Simulation summary

r2SCAN predicts that Y2O2(CN2) [P-3m1] has a bulk modulus of 130 GPa.
r2SCAN predicts that AgCu2SbSe4 [I-42m] has a bulk modulus of 59 GPa.
r2SCAN gives Ir2WGa [P4/mmm] a bulk modulus of 292 GPa.
r2SCAN gives LaIn(AsO4)2 [I-4] a bulk modulus of 145 GPa.
r2SCAN predicts that Ni5GaP [P4/mmm] has a bulk modulus of 207 GPa.
r2SCAN predicts that ZrTaPt4 [C2/m] has a bulk modulus of 227 GPa.
r2SCAN gives CaMg3Cu8 [R3m] a bulk modulus of 94 GPa.
r2SCAN predicts that ScPt3Ga3 [R-3] has a bulk modulus of 151 GPa.
r2SCAN gives B20 RhSi [P2_13] a bulk modulus of 246 GPa.
r2SCAN gives Ta3Ni2Si [Fd-3m] a bulk modulus of 220 GPa.
r2SCAN gives Ag2MgSiS4 [I-42m] a bulk modulus of 64 GPa.
r2SCAN gives NaLi2AsO4 [Pmn2_1] a bulk modulus of 62 GPa.